ditin trioxide [No. 14] by G0W0 from r2SCAN => calculated smallest vertical QP gap minus fundamental QP gap (G₀W₀ without e–h interaction) 0.02 eV
C$_{22}$H$_{4}$O$_{2}$F$_{8}$ [No. 2] by G0W0 from r2SCAN => calculated smallest vertical QP gap minus fundamental QP gap (G₀W₀ without e–h interaction) 0.09 eV
Li$_{4}$(OH)$_{3}$Br [No. 11] by G0W0 from r2SCAN => calculated smallest vertical QP gap minus fundamental QP gap (G₀W₀ without e–h interaction) 0.00 eV
MgIn$_{2}$C$_{2}$ [No. 164] by G0W0 from r2SCAN => calculated smallest vertical QP gap minus fundamental QP gap (G₀W₀ without e–h interaction) 0.00 eV
AgAl$_{5}$S$_{8}$ [No. 216] by G0W0 from r2SCAN => calculated smallest vertical QP gap minus fundamental QP gap (G₀W₀ without e–h interaction) 0.04 eV
Ba$_{4}$Hf$_{3}$O$_{10}$ [No. 139] by G0W0 from r2SCAN => calculated smallest vertical QP gap minus fundamental QP gap (G₀W₀ without e–h interaction) 0.12 eV
orthorhombic stannous sulfide [No. 62] by G0W0 from r2SCAN => calculated smallest vertical QP gap minus fundamental QP gap (G₀W₀ without e–h interaction) 0.25 eV
Sr$_{2}$TeF$_{2}$ [No. 164] by G0W0 from r2SCAN => calculated smallest vertical QP gap minus fundamental QP gap (G₀W₀ without e–h interaction) 0.02 eV
PbB$_{2}$Se$_{4}$ [No. 97] by G0W0 from r2SCAN => calculated smallest vertical QP gap minus fundamental QP gap (G₀W₀ without e–h interaction) 0.06 eV
fluorophenol [No. 4] by G0W0 from r2SCAN => calculated smallest vertical QP gap minus fundamental QP gap (G₀W₀ without e–h interaction) 0.00 eV
Y$_{2}$MgZrO$_{6}$ [No. 14] by G0W0 from r2SCAN => calculated smallest vertical QP gap minus fundamental QP gap (G₀W₀ without e–h interaction) 0.28 eV
rubidium trichlorostannate [No. 161] by G0W0 from r2SCAN => calculated smallest vertical QP gap minus fundamental QP gap (G₀W₀ without e–h interaction) 0.00 eV